First-principles data

With r2SCAN+U, we obtain for Ca$_{2}$Cu$_{3}$O$_{5}$ (space group Immm) a nearest-neighbour Cu–O distance of 1.91 Å and a nearest-neighbour Ca–O distance of 2.48 Å.
With r2SCAN, we obtain for Ca$_{2}$Mn$_{2}$Ge$_{2}$N (space group C2/m) a nearest-neighbour Mn–N distance of 1.89 Å, a nearest-neighbour Mn–Ge distance of 2.50 Å and a nearest-neighbour Ca–N distance of 2.58 Å.
With r2SCAN, we obtain for La2YRhPd2Sn3 (space group Amm2) a nearest-neighbour Rh–Sn distance of 2.77 Å, a nearest-neighbour Pd–Sn distance of 2.87 Å, a nearest-neighbour Y–Rh distance of 3.02 Å and a nearest-neighbour La–Pd distance of 3.09 Å.
Calculations on Ag$_{2}$PdF$_{7}$ (space group C2/c) with r2SCAN yield a nearest-neighbour Pd–F distance of 1.92 Å and a nearest-neighbour Ag–F distance of 2.05 Å.
Calculations on RhPt$_{6}$In (space group C2/m) with r2SCAN yield a minimum Pt–Pt interatomic distance of 2.76 Å, a nearest-neighbour Rh–Pt distance of 2.76 Å and a nearest-neighbour Pt–In distance of 2.82 Å.
Calculations on CoNi$_{8}$Ir$_{2}$ (space group C2/m) with r2SCAN yield a minimum Ni–Ni interatomic distance of 2.45 Å, a nearest-neighbour Co–Ni distance of 2.46 Å and a nearest-neighbour Ni–Ir distance of 2.49 Å.
With r2SCAN, we obtain for MoNi$_{12}$Sb$_{3}$ (space group P4/mmm) a nearest-neighbour Mo–Ni distance of 2.52 Å, a minimum Ni–Ni interatomic distance of 2.52 Å and a nearest-neighbour Ni–Sb distance of 2.59 Å.
Calculations on CdUTiO$_{6}$ (space group P$\bar{3}$1c) with r2SCAN yield a nearest-neighbour Ti–O distance of 1.96 Å, a nearest-neighbour U–O distance of 2.08 Å and a nearest-neighbour Cd–O distance of 2.34 Å.
With r2SCAN+U+rVV10, we obtain for CsCrSn$_{2}$Br$_{8}$ (space group P$\bar{1}$) a nearest-neighbour Cr–Br distance of 2.51 Å, a nearest-neighbour Sn–Br distance of 2.74 Å and a nearest-neighbour Cs–Br distance of 3.56 Å.
With r2SCAN, we obtain for BaTiSeS$_{2}$ (space group C222$_{1}$) a nearest-neighbour Ti–S distance of 2.28 Å, a nearest-neighbour Ti–Se distance of 2.58 Å and a nearest-neighbour Ba–S distance of 3.41 Å.
Calculations on ScZr$_{5}$Au$_{6}$ (space group Cm) with r2SCAN yield a nearest-neighbour Sc–Au distance of 2.79 Å and a nearest-neighbour Zr–Au distance of 2.83 Å.
With r2SCAN+rVV10, we obtain for KYCdBr6 (space group P-31c) a nearest-neighbour Cd–Br distance of 2.78 Å, a nearest-neighbour Y–Br distance of 2.80 Å and a nearest-neighbour K–Br distance of 3.23 Å.